DFT results

compound; system; method; result
anatase titanium dioxide; P_O center; DFT-r2SCAN; "net atomic charge of P from Bader analysis, defect charge state +7 3.87 e; net atomic charge of P from Bader analysis, defect charge state +5 2.52 e; net atomic charge of P from Bader analysis, defect charge state -1 -0.86 e"
rutile magnesium fluoride; P_F center; DFT-r2SCAN; "net atomic charge of P from Bader analysis, defect charge state +4 2.43 e; net atomic charge of P from Bader analysis, defect charge state +3 1.63 e; net atomic charge of P from Bader analysis, defect charge state +2 0.84 e; net atomic charge of P from Bader analysis, defect charge state +1 0.02 e; net atomic charge of P from Bader analysis, defect charge state 0 -0.74 e; net atomic charge of P from Bader analysis, defect charge state -1 -1.45 e"